Computed values

Q: What does HSE06 on r²SCAN geometries give for the F-43m CdTe host with aluminum incorporated at 3.12% of the cadmium lattice positions (4.5×10²⁰ cm⁻³) (periodic doping, neutral charge state, lattice vectors held at pristine r2SCAN+rVV10 values, SOC off) (remark: this method missed its lab check)?
A: The computed ΔE$_g$ (undoped host, same electron density, jellium background) is -0.048 eV.

Q: What does DFT-r2SCAN give for heavily thallium-doped Si$_3$Ge (P-4m2) with 12.5% germanium-site substitution (1.5×10²¹ cm⁻³) (neutral dopants arranged periodically in an ordered alloy, fixed undoped r2SCAN cell, without spin-orbit interaction) (remark: the same calculation in HSE06 missed its lab check)?
A: The computed Δ(E$_C$ − E$_V$) of the pristine host with the same density p of jellium-compensated holes is 0.032 eV, the hole optical effective mass (undoped host, same hole concentration, jellium background) is 0.376 m_e and the unscreened plasma energy of the undoped host at the same hole concentration with a jellium background is 2.35 eV.

Task: estimate the HSE06 on r²SCAN geometries result for Be-substituted SiGe (F-43m, Si-site dopant fraction 6.25%, dopant concentration 1.5×10²¹ cm⁻³) (neutral dopants arranged periodically in an ordered alloy, fixed undoped r2SCAN cell, without spin-orbit interaction) (remark: this method missed its lab check).
Answer: computed Δ(E$_C$ − E$_V$) of the pristine host with the same density p of jellium-compensated holes 0.004 eV, hole optical effective mass (undoped host, same hole concentration, jellium background) 0.387 m_e and unscreened plasma energy of the undoped host at the same hole concentration with a jellium background 3.23 eV

Q: What does TASK on r²SCAN geometries give for In-doped MgZnO$_2$ (Pmc2₁), 12.5% In_Mg, 2.6×10²¹ cm⁻³ (neutral dopants arranged periodically in an ordered alloy, fixed undoped r2SCAN cell, without spin-orbit interaction) (remark: the same calculation in HSE06 missed its lab check)?
A: The computed ΔE$_g$ (undoped host, same electron density, jellium background) is -0.184 eV, the optical band gap widening (undoped host, same electron concentration, jellium background) is 1.350 eV, the Drude effective mass of the pure host with as many conduction electrons on a homogeneous positive background is 0.593 m_e and the unscreened plasma energy E$_p$ of the undoped host with an equal conduction-electron density on a uniform positive background is 2.48 eV.

Q: What does TASK on r²SCAN geometries give for the F-43m CdTe host with chlorine incorporated at 1.56% of the tellurium lattice positions (2.3×10²⁰ cm⁻³) (periodic doping, neutral charge state, lattice vectors held at pristine r2SCAN+rVV10 values, SOC off) (remark: the same calculation in HSE06 missed its lab check)?
A: The computed ΔE$_g$ (undoped host, same electron density, jellium background) is -0.016 eV, the optical band gap widening (undoped host, same electron concentration, jellium background) is 0.718 eV, the Drude effective mass of the pure host with as many conduction electrons on a homogeneous positive background is 0.296 m_e and the unscreened plasma energy E$_p$ of the undoped host with an equal conduction-electron density on a uniform positive background is 1.02 eV.

Task: estimate the LAK on r²SCAN geometries result for SiGe (F-43m) with Zn on 1.56% of the Ge sites (3.7×10²⁰ cm⁻³) (ordered alloy, periodic array of neutral dopants, at the undoped r2SCAN lattice, no spin-orbit coupling) (remark: the same calculation in HSE06 missed its lab check).
Answer: computed Δ(E$_C$ − E$_V$) of the pristine host with the same density p of jellium-compensated holes 0.015 eV, hole optical effective mass (undoped host, same hole concentration, jellium background) 0.335 m_e and unscreened plasma energy of the undoped host at the same hole concentration with a jellium background 1.74 eV

Task: estimate the r²SCAN on r²SCAN+rVV10 geometries result for iodine-doped 2H-MoSe$_2$ (P63/mmc) at a doping concentration of 2.0×10²¹ cm⁻³ (6.25% of Se sites) (neutral dopants periodically arranged in the layered bulk, cell fixed to the undoped r2SCAN+rVV10 one, spin-orbit interaction omitted) (remark: the same calculation in HSE06 missed its lab check).
Answer: computed ΔE$_g$ (undoped host, same electron density, jellium background) -0.010 eV

Q: What does LAK on r²SCAN geometries give for the F-43m AlAs host with germanium incorporated at 3.12% of the arsenic lattice positions (6.8×10²⁰ cm⁻³) (periodic neutral impurities, r2SCAN lattice of the undoped host, spin-orbit coupling neglected) (remark: the same calculation in HSE06 missed its lab check)?
A: The computed Δ(E$_C$ − E$_V$) of the pristine host with the same density p of jellium-compensated holes is 0.021 eV, the hole optical effective mass (undoped host, same hole concentration, jellium background) is 0.571 m_e and the unscreened plasma energy of the undoped host at the same hole concentration with a jellium background is 1.28 eV.

Q: What does LAK on r²SCAN geometries give for α-Ga$_2$O$_3$ (R-3c) doped with F on 2.08% of the O sites (1.3×10²¹ cm⁻³) (periodic neutral impurities, r2SCAN lattice of the undoped host, spin-orbit coupling neglected) (remark: the same calculation in HSE06 missed its lab check)?
A: The computed ΔE$_g$ (undoped host, same electron density, jellium background) is -0.014 eV, the Drude effective mass of the pure host with as many conduction electrons on a homogeneous positive background is 0.438 m_e and the unscreened plasma energy E$_p$ of the undoped host with an equal conduction-electron density on a uniform positive background is 2.02 eV.

Q: What does TASK on r²SCAN geometries give for BAs (F-43m) with C on 6.25% of the As sites (2.3×10²¹ cm⁻³) (periodic array of neutral dopants, at the undoped r2SCAN lattice, no spin-orbit coupling) (remark: the same calculation in HSE06 missed its lab check)?
A: The computed Δ(E$_C$ − E$_V$) of the pristine host with the same density p of jellium-compensated holes is 0.039 eV, the hole optical effective mass (undoped host, same hole concentration, jellium background) is 0.343 m_e and the unscreened plasma energy of the undoped host at the same hole concentration with a jellium background is 3.03 eV.

Task: estimate the TASK on r²SCAN geometries result for Ge-substituted BP (F-43m, B-site dopant fraction 3.12%, dopant concentration 1.3×10²¹ cm⁻³) (periodic neutral impurities, r2SCAN lattice of the undoped host, spin-orbit coupling neglected) (remark: the same calculation in HSE06 missed its lab check).
Answer: computed ΔE$_g$ (undoped host, same electron density, jellium background) -0.019 eV, Drude effective mass of the pure host with as many conduction electrons on a homogeneous positive background 0.386 m_e and unscreened plasma energy E$_p$ of the undoped host with an equal conduction-electron density on a uniform positive background 2.19 eV

Q: What does HSE06 on r²SCAN geometries give for InP (F-43m) with Ca on 3.12% of the In sites (6.1×10²⁰ cm⁻³) (periodic array of neutral dopants, at the undoped r2SCAN+rVV10 lattice, no spin-orbit coupling) (remark: this method missed its lab check)?
A: The computed Δ(E$_C$ − E$_V$) of the pristine host with the same density p of jellium-compensated holes is -0.007 eV, the shift of the absorption edge to higher energy in the dopant-free host with the same number of holes in jellium is 0.332 eV, the hole optical effective mass (undoped host, same hole concentration, jellium background) is 0.495 m_e and the unscreened plasma energy of the undoped host at the same hole concentration with a jellium background is 1.31 eV.

Q: What does TASK on r²SCAN geometries give for Ge-substituted GaSb (F-43m, Ga-site dopant fraction 6.25%, dopant concentration 1.1×10²¹ cm⁻³) (periodic doping, neutral charge state, lattice vectors held at pristine r2SCAN+rVV10 values, SOC off) (remark: the same calculation in HSE06 missed its lab check)?
A: The computed ΔE$_g$ (undoped host, same electron density, jellium background) is -0.013 eV.

Q: What does DFT-r2SCAN give for Te-doped InAlP$_2$ (P4̅m2), 6.25% Te_P, 1.4×10²¹ cm⁻³ (neutral dopants arranged periodically in an ordered alloy, fixed undoped r2SCAN cell, without spin-orbit interaction) (remark: the same calculation in HSE06 missed its lab check)?
A: The computed ΔE$_g$ (undoped host, same electron density, jellium background) is -0.021 eV.

Task: estimate the TASK on r²SCAN geometries result for Si$_3$Ge (P-4m2) doped with arsenic to 3.8×10²⁰ cm⁻³ (1.04% of the silicon sites) (chemically ordered alloy, neutral supercell dopants, site coordinated by 2 Si + 2 Ge, host r2SCAN lattice constants, mm2 site symmetry, SOC neglected) (remark: the same calculation in HSE06 missed its lab check; another form is close in energy, and other methods may prefer it).
Answer: computed ΔE$_g$ (undoped host, same electron density, jellium background) -0.014 eV

Q: What does TASK on r²SCAN+rVV10 geometries give for I-doped 2H-MoTe$_2$ (P63/mmc) with 1% of Te sites substituted (2.6×10²⁰ cm⁻³) (neutral dopants periodically arranged in the layered bulk, cell fixed to the undoped r2SCAN+rVV10 one, spin-orbit interaction omitted) (remark: the same calculation in HSE06 missed its lab check)?
A: The computed ΔE$_g$ (undoped host, same electron density, jellium background) is -0.003 eV.